DFT results

Formula, Space group, Functional, Theoretical energy band gap [eV]
Cs3RbV2O7, C2/m, hybrid DFT (HSE06), 5.2
GaSnPo, R-3m, hybrid DFT (HSE06), 0.0
CoSn(BO3)2, R-3, hybrid DFT (HSE06), 4.5
Mg3RhPd2In3, P-62m, DFT (r2SCAN), 0.0
BaTaSbS6, P312, hybrid DFT (HSE06), 0.9
Gd3ONSe2, C2/m, DFT (r2SCAN), 2.2
Rb3TiBr7, Cm, r2SCAN+rVV10, 1.8
Ba2Ag3InSn4, P-4m2, DFT (r2SCAN), 0.0
K3Rh(C2O4)2Cl2·4H2O, C2/m, hybrid DFT (HSE06), 3.9
Sr2RuO4, I4_1/acd, hybrid DFT (HSE06), 0.7
C24H30B2N2O2, P-1, hybrid DFT (HSE06), 2.4
ordered Ba2.5Sr0.5Pt2, C2/m, DFT (r2SCAN), 0.0